Calculated properties

Sr<sub>3</sub>CdIrO<sub>6</sub> (R-3c, #167) was studied in LDA, where its magnetic moment equals 0.07 μB/atom.

Within r²SCAN, AgCoAl (110) (I4mm, #107) (12.2 Å thick film) is found to have a vacuum work function of 4.67 eV.